Simulation summary

Compound  System  Theory  Remark  Result
abstraction reaction Ga(C₂H₅)₃ + F → Ga(C₂H₄)(C₂H₅)₂ + HF in the gas phase  -  PBE0-D3(BJ)//ωB97X-D3(BJ)  -  ΔH of reaction at 298 K -189.7 kJ/mol
the gas-phase protolysis Hf(N(CH3)2)4 + CH3CH(CH3)OH → Hf(CH3CH(CH3)O)(N(CH3)2)3 + HN(CH3)2  -  PBE0-D3(BJ)//ωB97X-D3(BJ)  the same calculation in ωB97M-V missed its lab check on transition metals' reaction enthalpies  ΔH of reaction at 298 K -71.9 kJ/mol
homogeneous gas reaction in which RhCl(CO)₂ and SiF₄ swap ligands to yield RhF(CO)₂ and SiClF₃  -  ωB97M-V//ωB97X-D3(BJ)  not checked against measurements  ΔH of reaction at 298 K 117.5 kJ/mol; molar Gibbs energy change on reaction at 100 °C and a pressure of 1 bar 112.1 kJ/mol; molar Gibbs energy change on reaction at 200 °C and a pressure of 1 bar 110.3 kJ/mol; molar Gibbs energy change on reaction at 300 °C and a pressure of 1 bar 108.5 kJ/mol; molar Gibbs energy change on reaction at 400 °C and a pressure of 1 bar 106.6 kJ/mol
gas-phase ligand exchange Sc(Me-amd)Cp2 + AlH3 → ScH(Me-amd)Cp + AlH2Cp  Me-amd: N,N'-dimethylacetamidinate  ωB97M-V//ωB97X-D3(BJ)  not checked against measurements  ΔH of reaction at 298 K 109.5 kJ/mol; molar Gibbs energy change on reaction at 100 °C and a pressure of 1 bar 96.4 kJ/mol; molar Gibbs energy change on reaction at 200 °C and a pressure of 1 bar 92.5 kJ/mol; molar Gibbs energy change on reaction at 300 °C and a pressure of 1 bar 88.5 kJ/mol; molar Gibbs energy change on reaction at 400 °C and a pressure of 1 bar 84.4 kJ/mol
the gas-phase ligand exchange SiBr4 + Al(N(CH3)2)3 → SiBr3N(CH3)2 + Al(N(CH3)2)2Br  -  ωB97M-V//ωB97X-D3(BJ)  not checked against measurements  ΔH of reaction at 298 K -79.4 kJ/mol; molar Gibbs energy change on reaction at 100 °C and a pressure of 1 bar -92.3 kJ/mol; molar Gibbs energy change on reaction at 200 °C and a pressure of 1 bar -95.5 kJ/mol; molar Gibbs energy change on reaction at 300 °C and a pressure of 1 bar -98.7 kJ/mol; molar Gibbs energy change on reaction at 400 °C and a pressure of 1 bar -101.9 kJ/mol
oxidative addition reaction CoH(PF₃)₃ + SiH₄ → CoH₂(SiH₃)(PF₃)₃ in the gas phase  -  ωB97M-V//ωB97X-D3(BJ)  this method missed its lab check on transition metals' reaction enthalpies  ΔH of reaction at 298 K -116.7 kJ/mol; molar Gibbs energy change on reaction at 100 °C and a pressure of 1 bar -58.6 kJ/mol; molar Gibbs energy change on reaction at 200 °C and a pressure of 1 bar -43.0 kJ/mol; molar Gibbs energy change on reaction at 300 °C and a pressure of 1 bar -27.5 kJ/mol; molar Gibbs energy change on reaction at 400 °C and a pressure of 1 bar -12.2 kJ/mol
homogeneous gas reaction in which MoO₂Cl₂ and In(CH₃)₃ swap ligands to yield MoO₂(CH₃)Cl and In(CH₃)₂Cl  -  PW6B95-D3(BJ)//ωB97X-D3(BJ)  not checked against measurements  ΔH of reaction at 298 K -43.5 kJ/mol
the gas-phase abstraction Cu(acac)2 + Cl → Cu(CH3C(O)CHC(CH2)O)(acac) + HCl  acac: acetylacetonate  PBE0-D3(BJ)//ωB97X-D3(BJ)  the same calculation in ωB97M-V missed its lab check on transition metals' reaction enthalpies  ΔH of reaction at 298 K -42.6 kJ/mol
the gas-phase protolysis SiH(CH3)2(N(CH3)2) + H2 → SiH2(CH3)(N(CH3)2) + CH4  -  r2SCAN-D4//ωB97X-D3(BJ)  -  ΔH of reaction at 298 K -8.1 kJ/mol
the gas-phase insertion MoHCp(CO)3 + SiH2 → Mo(SiH3)Cp(CO)3  -  ωB97M-V//ωB97X-D3(BJ)  this method missed its lab check on transition metals' reaction enthalpies  ΔH of reaction at 298 K -261.7 kJ/mol; molar Gibbs energy change on reaction at 100 °C and a pressure of 1 bar -199.4 kJ/mol; molar Gibbs energy change on reaction at 200 °C and a pressure of 1 bar -182.6 kJ/mol; molar Gibbs energy change on reaction at 300 °C and a pressure of 1 bar -165.8 kJ/mol; molar Gibbs energy change on reaction at 400 °C and a pressure of 1 bar -149.2 kJ/mol
homogeneous gas reaction in which InCl₃ and GeH₄ swap ligands to yield InHCl₂ and GeH₃Cl  -  PW6B95-D3(BJ)//ωB97X-D3(BJ)  not checked against measurements  ΔH of reaction at 298 K 22.3 kJ/mol
gas-phase reaction CH3CH2N(CH3)CH3 → HN(CH3)2 + C2H4  -  CCSD(T)//PBE0-D3(BJ)  not checked against measurements  molar reaction enthalpy at 298 K 85.6 kJ/mol